r2SCAN gives the intrinsic stacking fault on (111) in AlSb (F-43m) (with 10×10²⁰ free holes per cm³) (remark: not checked against measurements) a fault energy per unit area of 25.6 mJ/m².
LAK on r2SCAN geometries predicts that an O atom (bonded to 1 In and 2 Ga at 1.81 to 2.13 Å) in amorphous 2:3:1 indium-gallium-zinc oxide (quenched, defect-free, sample ID 1) (remark: such values missed their lab check; a learned potential made the glass) has a C_Q(¹⁷O) of 4.83 MHz.
r2SCAN gives a ruthenium atom occupying a boron lattice site in HfB2 (P6/mmm) a Bader charge on Ru of -1.36 e, an atomic magnetic moment of ruthenium of 0.0 Bohr magnetons, a relaxation volume of 17.1 Å³, a nearest Ru–B separation of 2.00 angstrom and a nearest Ru–Hf separation of 2.59 angstrom.
PBEsol ΔSCF on r2SCAN+rVV10 geometries predicts that an I atom (bonded to Hf, and to Mo of the surface) of intact adsorbed HfI4 on Mo(110) with half a monolayer of O adsorbed at three-fold hollows in a (2×1) pattern (θ = 0.89 nm⁻²) (remark: its lab check passed, but had no case like this) has an I 3d5/2 binding energy (referenced to the Fermi level, calibrated to one measured line) of 619.71 eV.
scalar-relativistic CCSD(T) gives a neutral Ar atom interacting with a neutral I atom in vacuum (lowest-energy electronic solution found, vs. two non-interacting atoms) (remark: not checked against measurements) an interatomic potential at 0.4 Å of 3104.7 eV, an interatomic potential at 0.45 Å of 2264.9 eV, an interatomic potential at 0.5 Å of 1705.0 eV, an interatomic potential at 0.6 Å of 1005.5 eV, an interatomic potential at 0.7 Å of 606.1 eV and an interatomic potential at 0.8 Å of 388.3 eV.
r2SCAN with HSE06 band edges predicts that a selenium atom occupying an oxygen lattice site in monoclinic ZrO2 (P2_1/c) (Wyckoff 4e, first shell of 3 Zr + 1 O, mean neighbour distance 2.21 Å, atoms exchanged with the pure elements) (remark: not checked against measurements) has a defect formation energy with EF halfway between the VBM and CBM of 6.31 eV and a q minimizing the formation energy E_f(q) at EF = Eg/2 above the VBM of 0.00 e.
scalar-relativistic MP2 gives a neutral B atom interacting with a neutral Pb atom in vacuum (spin-polarized (unrestricted), lowest state found) (remark: unlike r2SCAN's) a net unpaired electron count at an internuclear distance of 1.8 Å of 1.
HSE06 on r2SCAN geometries predicts that an O atom (bonded to 2 In and 2 Zn; 3.36 Å from the defect) at an O vacancy holding one H (charge +1; as H on metal; the missing O was bonded to 1 In, 1 Ga and 1 Zn; nearest metals Ga at 1.6 Å, Zn at 2.1 Å, In at 2.5 Å, Zn at 3.0 Å and In at 3.6 Å) in InGaZnO4 in a low-density amorphous state at 5.24 g/cm³ (remark: such values missed their lab check; a learned potential made the glass) has a C_Q(¹⁷O) of -3.53 MHz.